Simulation summary

We ran TASK on r²SCAN geometries on InGaZnO₄ (space group R3m) with 6.25% Al substitution on the Zn sublattice (7.7×10²⁰ cm⁻³) (layered Ga/Zn ordering, periodically repeated neutral impurities, r2SCAN lattice of the pure host crystal, spin-orbit coupling not included) (remark: the same calculation in HSE06 missed its lab check) and found that its ΔEBM (pristine host, rigid-band model, equal electron density) is 0.922 eV, its electron effective mass from the plasma frequency (undoped host, rigid bands, same n) is 0.402 mₑ and its unscreened plasma frequency ħω_p (rigid-band model of the undoped host, same electron density) is 1.62 eV.